First-principles data

Calculations on ordered Sc$_{0.5}$In$_{0.25}$Al$_{0.25}$N (space group P4/mmm) (cell parameters taken from Sc$_{2}$GaAlN$_{4}$) with GGA-PBEsol yield a mean distance to the nearest neighbour of 2.071 Å and a mean distance from the In site to its 6 nearest neighbours of 2.229 Å.